{"formula": "single Ir adatom on the Ir_0.75Ti_0.25 surface alloy on Ir(111) (alloyed in the top layer only)", "xc": "r2SCAN+rVV10", "remark": "the added element's arrangement is assumed", "minimum adatom–Ir distance at the TS of the lowest-barrier hop [Å]": 2.40, "adatom z coordinate at the saddle point of the easiest hop, with the clean surface's topmost atom at z = 0 [Å]": 1.81, "net Bader charge at the saddle point of the lowest-energy hopping path [e]": -0.26, "Hirshfeld spin moment (absolute value) of the diffusing adatom at the top of the lowest hopping barrier [Bohr magnetons]": 1.26}